Calculated properties

## silicon-rich amorphous SiN:H network in which H makes up 13% of the atoms (Si₅₂N₅₆H₁₆ cell), reaction Si-N + H2 → Si-H + H-N of one molecule with one Si-N bond, attack on Si with 2 N and 2 Si neighbours at one 1.79 Å bond chosen for a low-lying transition state, the departing N joined to 3 Si at 112° and 115° to the bond
PBE0-D3(BJ) on r2SCAN+rVV10 geometries results
remark: the glass is a bond-switching model; the attacked bond doesn't fully break
calculated band gap Eg at Γ for the transition structure: 4.09 eV
calculated zone-center band gap of the reacted supercell: 3.90 eV

## hydroxylated α-cristobalite SiO₂(101) with 4.9 single silanols per nm², reaction O-H* + SiMe3(OEt) → O-SiMe2(OEt)* + CH4 (first ligand exchange), surface supercell of 1.63 nm²
ωB97M-V//r2SCAN+rVV10 results
remark: not checked against measurements
adsorption energy prior to reaction, negative for binding: -0.87 eV
energy change on going from the separated reactants to the separated products: -1.97 eV
energy of reaction from isolated reactants to adsorbed products, before any product desorbs: -2.16 eV
desorption energy of the volatile product: 0.19 eV

## cyclo[CH(SiCl)CHCHCHCH]* on Si-terminated TiSi(210) (b < c < a setting)
rev-vdW-DF2 results
shortest adsorbate-to-substrate Cl–Ti bond distance: 2.54 Å
shortest adsorbate-surface Si-Si bond length: 2.37 Å
shortest adsorbate-to-substrate Si–Ti bond distance: 2.47 Å
d_Cl–Si of the adsorbed species: 2.28 Å
d_Si–C of the adsorbed species: 1.97 Å
largest C-C bond length inside the adsorbate: 1.49 Å

## the gas-phase addition MoOF4 + HCl → Mo(OH)ClF4
ωB97M-V//ωB97X-D3(BJ) results
remark: not checked against measurements
enthalpy of reaction at 298 K: 67.8 kJ mol⁻¹
reaction Gibbs free energy (T = 100 °C, p = 1 bar): 115.9 kJ mol⁻¹
reaction Gibbs free energy (T = 200 °C, p = 1 bar): 128.8 kJ mol⁻¹
reaction Gibbs free energy (T = 300 °C, p = 1 bar): 141.6 kJ mol⁻¹
reaction Gibbs free energy (T = 400 °C, p = 1 bar): 154.3 kJ mol⁻¹